Simulation summary

According to r2SCAN+rVV10, a C atom (bonded to 3 H and C) of intact adsorbed RuCpEt(CO)2 on Ru(0001)-(2×2) with 0.25 ML of O in hcp sites (surface coverage 0.99 nm⁻²) (remark: at best metastable, as a reacted form is lower) has a minimum bond distance r_min(C–H) of 1.09 Å, a C-H bond length (max) of 1.10 Å, a C-C bond distance of 1.51 Å and a height z (z = 0 at the top heavy atom of the adsorbate-free surface) of 3.6 Å.